Calculated properties

6H-SiC (P63mc) | Boltzmann equation in r²SCAN | off-diagonal share of the lattice thermal conductivity at 300 K from r2SCAN Boltzmann transport: 0.20 % | κ_L,max/κ_L,min at 300 K (r2SCAN, BTE): 1.57 | minimum over directions of the lattice thermal conductivity κ_l at 300 K from r2SCAN Boltzmann transport: 267.18 W/(m·K) | mean relative phonon linewidth at 300 K (BTE, r2SCAN): 0.13 % | average lattice thermal conductivity at 300 K (r2SCAN): 369.51 W/(m·K); vs expt.: thermal conductivity 4.9 W/(cm K) (6H, 298 K)
1T-HfS2 (P-3m1), (0001) surface | r²SCAN+rVV10 | ionization potential (IP): 6.68 eV
As2In8Se9 (No. 143) | r²SCAN+rVV10 | bulk modulus K: 24 GPa
As3Li3Mg2Zn (No. 119) | DFT-r2SCAN | electronic dielectric permittivity ε_el (r2SCAN meta-GGA): 7.84
AlLiMg2NaO12P3 (No. 45) | DFT-r2SCAN | magnetic moment: 0.00 μ_B/atom
O4Sc2Zn (No. 227) | DFT-r2SCAN | electronic dielectric permittivity ε_el (r2SCAN meta-GGA): 4.15
Ca3O11Pb2Si3 (0001) surface (No. 143) | DFT-r2SCAN (remark: may be polar) | specific surface energy: 0.96 J m-2
AsBaMn2O8V (No. 73) | r²SCAN+U | mass per unit volume: 4.84 g/cm3 | formation energy with respect to competing phases: -7 meV atom⁻¹